First-principles data

C14H10Cl4FeO2S7 (space group P-1) by MACE-MPA-0+D3(BJ) (machine-learned potential) -> lowest optical phonon at the zone centre (negative if imaginary) 23.27 cm⁻¹
K1 Rb1 S1 Zn1 (space group F-43m) by AM05+U -> lowest optical phonon at the zone centre (negative if imaginary) 55.29 cm⁻¹
Ac1 Li2 Na1 Sb2 (space group P-3m1) by PBEsol -> lowest optical phonon at the zone centre (negative if imaginary) 78.33 cm⁻¹
Fe4Pt3Ni (space group C2/m) by PET-OMat-S (machine-learned potential) -> lowest optical phonon at the zone centre (negative if imaginary) 80.70 cm⁻¹
Al2 Cl2 S1 Se1 (space group Pm) by rev-vdW-DF2 -> lowest optical phonon at the zone centre (negative if imaginary) 69.72 cm⁻¹, onset of strong absorption (10 per μm) 4.214 eV, reflectance at 589 nm 14.50 %, refractive index at 589 nm 2.230, extinction coefficient at 589 nm 0.000, refractive index at 193 nm 1.940
Ga1 In3 P3 Sb1 (space group Cm) by PET-OMAD-S (machine-learned potential) -> lowest optical phonon at the zone centre (negative if imaginary) 38.81 cm⁻¹
Nb2TaVSi4Sb4 (space group I4mm) by PET-OMat-S (machine-learned potential) -> lowest optical phonon at the zone centre (negative if imaginary) 106.5 cm⁻¹
In1 Nb3 O9 (space group P6mm) by PET-OMat-S (machine-learned potential) -> lowest optical phonon at the zone centre (negative if imaginary) -189.3 cm⁻¹
hcp Cu (space group P63/mmc) by GFN1-xTB (tight binding) -> lowest optical phonon at the zone centre (negative if imaginary) 66.40 cm⁻¹
La2 Ni2 O5 (space group Pbam) by MACE-MPA-0 (machine-learned potential) -> lowest optical phonon at the zone centre (negative if imaginary) 54.07 cm⁻¹
Ge1 Hf3 Si3 Zr1 (space group Pm) by PET-OMat-S (machine-learned potential) -> lowest optical phonon at the zone centre (negative if imaginary) 104.1 cm⁻¹
Hf3ZrO8 (space group Amm2), +3% biaxial strain in the (001) plane by r²SCAN -> lowest optical phonon at the zone centre (negative if imaginary) -78.85 cm⁻¹, mean electronic relative permittivity 4.858, long-wavelength refractive index (mean over directions) 2.204
Ag2 Ca1 S2 (space group P-3m1) by PBEsol -> lowest optical phonon at the zone centre (negative if imaginary) 78.60 cm⁻¹, onset of strong absorption (10 per μm) 2.708 eV, reflectance at 589 nm 25.31 %, refractive index at 589 nm 2.985, extinction coefficient at 589 nm 0.328, refractive index at 193 nm 2.020
Ge3Si (space group P21/m), +2% biaxial strain in the (001) plane, other dimensions held by CHGNet 0.3.0 (machine-learned potential) -> lowest optical phonon at the zone centre (negative if imaginary) 31.64 cm⁻¹
Nb1 Se12 Sn2 Ta3 (space group P1) by MACE-MPA-0 (machine-learned potential) (remark: doubtful: it relaxed to a cell whose proportions differ from the given one's by over 8%) -> lowest optical phonon at the zone centre (negative if imaginary) 29.85 cm⁻¹
Ag4HF3 (space group Pm-3m) by PBEsol -> lowest optical phonon at the zone centre (negative if imaginary) -259.2 cm⁻¹, birefringence (extraordinary less ordinary index) 0.000